Task: estimate the hybrid DFT (HSE06) result for monoclinic AgAu₂Pd₃Sn₈ in Pm (remark: doubtful: it includes the strain energy of another functional's geometry).
Answer: ΔE_mix vs. R-3m Pd₂AuSn₄ and R-3m Ag₂AuSn₄ 7.186 meV atom⁻¹

Task: estimate the hybrid DFT (HSE06) result for AgPdAuSn4 in P2/m (remark: doubtful: it includes the strain energy of another functional's geometry).
Answer: ΔE_mix vs. R-3m Pd₂AuSn₄ and R-3m Ag₂AuSn₄ 10.63 meV atom⁻¹